With DFT (r2SCAN), we obtain for an In atom (bonded to 5 O; to 6 O without the defect; 1.98 Å from the defect) at an O vacancy (charge +2; the missing O was bonded to 3 In and 1 Ga; nearest metals In at 2.0 Å, In at 2.2 Å, Ga at 2.4 Å, In at 2.8 Å and Zn at 3.6 Å) in amorphous InGaZnO4 of low density (4.75 g/cm³) (remark: not checked against measurements; a learned potential made the glass; includes a lasting rearrangement of the glass; without the cell's charged background, about 0.2 eV higher per unit of positive charge; with the core hole its sign may differ) an In 1s binding energy shift without final-state effects, relative to the In average in the defect-free film of 0.21 eV and an In 1s binding energy shift without final-state effects, relative to the same atom in the absence of the defect of 0.45 eV.
With HSE06 on r²SCAN+rVV10 geometries, we obtain for yttrium and gadolinium co-doped monoclinic HfO$_2$ (P21/c) on 6.25% and 6.25% of cation sites respectively, with 3.12% of O sites vacant for charge compensation (stress-free, Hf$_{28}$Y$_2$Gd$_2$O$_{62}$ SQS supercell, one configuration) (remark: not checked against measurements; 4f levels left out) an energy of the highest filled state with respect to the polar Pca2_1 phase's, with the anions as the alignment reference of -0.01 eV and a CBM relative to the polar Pca21 phase's CBM, anion-aligned of -0.05 eV.
Calculations on an O atom (bonded to 2 In and 2 Zn; 3.50 Å from the defect) at an O vacancy holding two H (charge 0; as two H on metals; the missing O was bonded to 1 In and 3 Zn; nearest metals Zn at 1.8 Å, In at 1.8 Å, Zn at 2.2 Å, Zn at 2.7 Å and In at 3.2 Å) in a-InZnO (In:Zn = 1:2) with HSE06 on r²SCAN geometries (remark: such values missed their lab check; a learned potential made the glass) yield a ¹⁷O C_Q of -3.57 MHz.
With optB88-vdW//rev-vdW-DF2, we obtain for AlCp adsorbed on Al/Ru-terminated RuAl(110) (remark: the same calculation in rev-vdW-DF2 missed its lab check on binding energies; an adsorbate's ring lies on the surface, and has nearly left its metal) a harmonic ΔG$_{ads}$ at 200 °C, 10 Pa of -1.48 eV, a harmonic ΔG$_{ads}$ at 300 °C, 10 Pa of -1.20 eV and a harmonic ΔG$_{ads}$ at 400 °C, 10 Pa of -0.92 eV.
Calculations on the reaction Ru(CH2CHCHCH2)(PhEt)* + O* → Ru(cyclo[C(CH2CH2)CHCHCHCHCH])(CH2CHCHCH2)* + OH* on Ru(10-15) precovered with 5.9 O per nm² (1.69 nm² cell, PhEt: ethylbenzene) with rev-vdW-DF2 (remark: this method missed its lab check on clean surfaces' barriers; the layer rearranges into a higher form than its reference, and a lower one may exist; the search may have missed a lower arrangement of the layer; the clean surface's cell may differ in width; the clean surface's value is doubtful; further bonds break past the saddle) yield a ΔE$_{TS}$ relative to the clean surface (gas-phase reference for both) of 1.97 eV.
With RPBE//r²SCAN+rVV10, we obtain for the reaction N(surface) + 3 HF(g) → 3 F(surface) + NH3(g) on initially bare cubic TaN(100), after replacing 5.2 N per nm² by 3 F each (lateral cell area of 0.77 nm²) (remark: not checked against measurements; a rebuilt layer, which a real surface needn't reach; r2SCAN+rVV10's magnetism here may be an artefact; the slab may be too thin; the starting surface has a lower form) a mean reaction energy between zero coverage and this coverage of -3.66 eV and an average ΔE of reaction over the coverage range from 2.6 per nm² to the present coverage of -3.67 eV.
Calculations on an O atom (bonded to 3 Hf at 2.01 to 2.04 Å; 2.2 Å from the defect's centre; 1.3 Å into the amorphous HfO2 from the SiO2/HfO2 interface nearest the channel's upper face) at an O vacancy (charge 0; 0.6 Å into the amorphous SiO2 from the SiO2/HfO2 interface nearest the channel's upper face) in a stack of (110) silicon with HfO$_2$ over an interlayer of SiO$_2$ with r²SCAN ΔSCF on HSE06 geometries (remark: atoms' shifts narrowly missed their lab check; one small model of the interface; includes this model's interface dipole) yield an O 1s binding energy shift with respect to the average peak position within the amorphous SiO$_2$ on top of the channel without the defect of -1.42 eV.
Calculations on an interstitial Pt atom in corundum (Al$_2$O$_3$) (charge -1, spin 1/2, about C1 symmetry, nucleus: O with 3 Al at 1.78 to 1.89 Å and 1 Pt at 2.24 Å, 2.24 Å from the atom with the most spin) with r²SCAN on HSE06 geometries (remark: this charge is never the stable one; in a test radical the isotropic part was over 25% off the all-electron value) yield a ¹⁷O isotropic hyperfine coupling constant of -130 MHz and an anisotropic part b of the ¹⁷O hyperfine interaction (A∥ = a$_{iso}$ + 2b) of -17.4 MHz.
Calculations on an O vacancy near the interface of SiO2 on Si(111) (4.5 Å into the amorphous SiO2 from interface 1, at a site bonded to 2 Si) with DFT (r2SCAN) (remark: one site in one model; shallow levels aren't counted) yield a defect charge stable across the Si bandgap of 0.00 e.
With r²SCAN on HSE06 geometries, we obtain for a S–S defect pair (S$_{\mathrm{O}}$–S$_{\mathrm{O}}$) in wurtzite ZnO (charge +1, spin 1/2, about Cs symmetry, nucleus: O with 4 Zn at 1.94 to 1.98 Å, 3.33 Å from the atom with the most spin, mean of 2 alike) (remark: this charge is never the stable one; in a test radical the isotropic part was over 25% off the all-electron value) a ¹⁷O isotropic hyperfine coupling constant of -1.61 MHz and an anisotropic part b of the ¹⁷O hyperfine interaction (A∥ = a$_{iso}$ + 2b) of -1.86 MHz.
Calculations on an In atom (bonded to 5 O; 3.74 Å from the defect) at interstitial H (charge -1; as H on metal; nearest metals Ga at 1.6 Å, Zn at 2.4 Å, Ga at 2.8 Å, Zn at 2.9 Å and Ga at 3.0 Å) in amorphous In-Ga-Zn oxide (In:Ga:Zn = 1:4:1) with DFT (r2SCAN) (remark: such values missed their lab check, which had only other elements; a learned potential made the glass; usually not the lowest form at this charge) yield a C_Q(¹¹⁵In) of -270 MHz and an asymmetry parameter of the nuclear quadrupole interaction of 0.84.
With r²SCAN on HSE06 geometries, we obtain for an Y–H defect pair (Y$_{\mathrm{Hf}}$–H$_{\mathrm{i}}$) in zircon-type HfSiO$_4$ (charge +1, spin 1/2, about C1 symmetry, nucleus: H with 1 O at 0.99 Å and 1 Y at 2.62 Å, part of the defect, 2.61 Å from the atom with the most spin) a ¹H isotropic hyperfine coupling constant of 0.14 MHz, a ¹H anisotropic hyperfine constant b (A∥ = a + 2b) of 2.17 MHz and a local spin population from Voronoi analysis of 0.001 electrons.
Calculations on an In atom (bonded to 6 O; 3.97 Å from the defect) at an O vacancy holding two H (charge 0; as two H on metals; the missing O was bonded to 2 In and 1 Ga; nearest metals Ga at 1.8 Å, In at 2.1 Å, In at 2.5 Å, Ga at 3.0 Å and Zn at 3.0 Å) in amorphous In-Ga-Zn oxide (In:Ga:Zn = 2:3:1) with HSE06 on r²SCAN geometries (remark: such values missed their lab check, which had only other elements; a learned potential made the glass) yield a C_Q(¹¹⁵In) of -120 MHz.
With hybrid DFT (HSE06), we obtain for F on O's site next to a vacancy of O in HfO2 [Pca21] (charge 0, spin 1/2, on the O site with 3 Hf at a mean 2.10 Å and the O site with 4 Hf at a mean 2.18 Å, about C1 symmetry, nucleus: Hf with 6 O at 2.09 to 2.23 Å, 3.33 Å from the atom with the most spin) (remark: the electron may be partly the host's own) a local spin population from Voronoi analysis of 0.154 electrons, a local p-channel spin population (PAW-sphere projection) of 0.002 electrons and an atomic d spin population ρ$_d$ (PAW sphere) of 0.100 electrons.
With HSE06 + transition-state theory with a kT/h prefactor, we obtain for an interfacial Si dangling bond with two Si and one Ge neighbours at HfO$_2$/SiO$_2$ on Si$_{0.75}$Ge$_{0.25}$(001) coherently strained to Si (0.4 Å into the Si0.75Ge0.25 from interface 1, the upper (001) face of Si0.75Ge0.25 against SiO2, total charge 0, reaction: Si-H + H2O → Si-OH + H2) (remark: one path at one site in one model; the products have a lower arrangement; not checked against measurements) a decadic logarithm of the ZPVE-corrected rate constant of the reverse reaction in s⁻¹ at 125 °C of -5.0 and a decadic logarithm of the ZPVE-corrected rate constant of the reverse reaction in s⁻¹ at 400 °C of 2.6.
With DLPNO-CCSD(T)/CBS//B3LYP-D4 plus ωB97M-V/SMD solvation, we obtain for the Si-H bond of Si(SiH$_3$)$_2$(OH)-H, a cluster model of Si, cleaved in water by HF with H$_3$O⁺ (3 more waters included explicitly, 1 mol dm⁻³ etchant with its components already associated, proceeds associatively) (remark: this method missed its lab check) a complexation free energy at 25 °C (reactant complex minus separated reactants) of 25.8 kJ mol⁻¹, a free energy of TS1 with respect to the isolated reactants at 25 °C (Si–F formation with 2 H transfers) of 45.1 kJ mol⁻¹, a G$_{rel}$ of the intermediate (adduct, 25 °C, separated reactants as reference) of 15.7 kJ mol⁻¹, a free-energy change at 25 °C on going from the separated reactants to the second transition state (in which Si–H breaks and 2 H transfers occur) of 74.6 kJ mol⁻¹ and a Gibbs free energy of the product complex relative to the separated reactants at 25 °C of -73.1 kJ mol⁻¹.
Calculations on the gas-phase reaction WCl5 + cyclo[OSiH2OSiH2OSiH2OSiH2] → W(OSiH2OSiH2OSiH2OSiH2Cl)Cl4 (second reactant: a molecular model of a siloxane ring of four Si; surface modeled: silica) with ωB97X-D3(BJ) (ωB97X-V for some structures) yield an entropy of activation at 298 K with respect to the free reactants (doublet channel, 1 bar standard state) of -203.4 J/(mol K) and a zero-point energy correction to the activation enthalpy from separated reactants (doublet pathway) of 3.2 kJ mol⁻¹.
Calculations on one impact of a neutral 25 eV Ar atom on amorphous SiO2 with 2.1 OSiMe3 and 2.1 OH per nm² (incident along the normal, aimed at a point 0.1 Å from the highest Si atom, on a line that passes 1.55 Å from H 1.8 Å above the top and 1.67 Å from H 1.9 Å above the top, slab at 0 K) with r²SCAN molecular dynamics (remark: one trajectory, not a mean; a learned potential made the glass) yield a largest depth attained by Ar along the inward normal from the uppermost host atom (negative above it) of -1.31 Å, a nearest approach of the impinging particle to any carbon atom of 2.13 Å, a nearest approach of the impinging particle to any hydrogen atom of 1.94 Å, a nearest approach of the impinging particle to any oxygen atom of 3.06 Å and a nearest approach of the impinging particle to any silicon atom of 1.56 Å.
With ωB97M-V//r²SCAN+rVV10, we obtain for the reaction Cd* + NH3(g) → Cd(NH3)* at a top Cd atom (originally bonded to 7 F) on CdF$_2$(111) (lateral cell area of 1.50 nm²) (remark: not checked against measurements) a reaction energy of ligand uptake of -1.02 eV.
Calculations on a Ga atom (bonded to 4 O at 1.81 to 1.88 Å) in a-GaZnO (Ga:Zn = 1:1) (sample 3, generated by quenching, no defect introduced) with LAK on r²SCAN geometries (remark: such values missed their lab check; a learned potential made the glass) yield a ⁷¹Ga quadrupolar coupling constant C_Q of -6.6 MHz.
Calculations on the reaction of Si(OH)3-NHSi(OH)3 (Si3N4 cluster model) with two HF in water to break the Si–N bond (reactants plus 3 explicit H2O, preformed etchant complex conc. 1 M, associative mechanism) with PBE0-D3(BJ)/SMD//B3LYP-D4 (remark: this method missed its lab check) yield a complexation free energy at 25 °C (reactant complex minus separated reactants) of 9.4 kJ mol⁻¹, a free energy of TS1 with respect to the isolated reactants at 25 °C (Si–F formation with 2 H transfers) of 37.1 kJ mol⁻¹, a G$_{rel}$ of the intermediate (adduct, 25 °C, separated reactants as reference) of -10.0 kJ mol⁻¹, a relative free energy of TS2 at 25 °C (Si-N cleavage, separated reactants taken as zero) of 2.4 kJ mol⁻¹ and a Gibbs free energy of the product complex relative to the separated reactants at 25 °C of -59.2 kJ mol⁻¹.
With RPBE+D4, we obtain for Ru_Co at the CoSi$_2$(111) (Si-terminated)/bilayer-graphene coincidence interface (one solute in every 1.10 nm², 3:7 surface cells coincident, 10.9° twist, graphene lattice strained by 0.1% and 0.1%) (remark: the same calculation in r2SCAN missed its lab check; an idealized interface, with no sites tried inside the graphene) an effect of solute on work of separation, per solute atom, Rice-Wang (positive = cohesion-enhancing, negative = embrittling), CoSi$_2$-side fracture surface carrying the solute of 0.03 eV.
Calculations on 2H-WSe$_2$:Sn (P63/mmc, [Sn] = 6.7×10²⁰ cm⁻³, 4.17% of W sites) (bulk layered structure, periodic neutral dopants, host r2SCAN+rVV10 lattice, Wyckoff site symmetry -6m2, SOC off) with r²SCAN on r²SCAN+rVV10 geometries (remark: not checked against measurements; another form is close in energy, and other methods may prefer it; one dopant per cell can't show mixed charge states) yield a number of delocalized host-band carriers per dopant atom of 0.00.
Calculations on an O atom (bonded to 4 In; 3.78 Å from the defect) at an O vacancy holding one H (charge -1; as H on metal; the missing O was bonded to 3 In; nearest metals In at 1.8 Å, In at 2.2 Å, In at 2.2 Å, In at 2.9 Å and In at 3.6 Å) in amorphous In-Ga-Zn-O (In:Ga:Zn = 10:1:1) with LAK on r²SCAN geometries (remark: such values missed their lab check; a learned potential made the glass; it may ionize in a larger cell; metals trap two of the electrons, and in HSE06 such forms are almost never as stable as charge +1) yield a ¹⁷O C_Q of 2.19 MHz.